## Co8Fe4SiGe3 (Pm-3m)
OFR2 results
remark: doubtful: it includes the strain energy of another functional's geometry
ΔH_mix relative to Co2FeSi (Fm-3m) and Co2FeGe (Fm-3m): 1.380 meV atom⁻¹